Simulation summary

underdense amorphous InGaZnO4 of density 5.53 g/cm³, Zn atom (bonded to 4 O at 1.93 to 2.07 Å) (the lower in coupling of 2 such), defect-free, quenched sample 7 by LAK on r²SCAN geometries (remark: such values missed their lab check; a learned potential made the glass) → quadrupole coupling C_Q of ⁶⁷Zn 19.5 MHz